## Mo7B2 [P-4m2]
DFT-r2SCAN results
density: 9.65 g/cm³
energy above competing phases: 4 meV/atom
cohesive energy: 5.98 eV/atom
states at Fermi level: 0.46 per eV per atom

## NbZrO4 [I41md]
DFT-r2SCAN results
lead of parallel spins over the best other order: 21 meV per magnetic atom

## cristobalite-type boron arsenate
r2SCAN+rVV10 results
shear modulus: 47 GPa
Young's modulus: 112 GPa

## ThCeO4 [R-3m]
AFQMC on the volume (with the RPA's size correction) results
bulk modulus by AFQMC: 201 GPa
volume by AFQMC: 13.94 Å³ per atom
correction by AFQMC to the volume: -0.7 %

## Cu3YO6 [C2/m]
the RPA on formation and cohesion (on r2SCAN's orbitals) results
formation energy by the RPA: -1.30 eV per atom
cohesive energy by the RPA: 4.18 eV per atom

## Sn2WO4 [P21/c]
r2SCAN+rVV10 results
magnetic moment: 0.0 μB per atom

## NbNiYO5 [P-1]
r2SCAN+U results
calculated band gap: 1.9 eV

## MnS (manganese sulfide) [P-3m1]
r2SCAN+rVV10 results
bulk modulus: 68 GPa
expt.: MnS (alabandite, Fm-3m): bulk modulus = 72 GPa (powder, isothermal, static compression)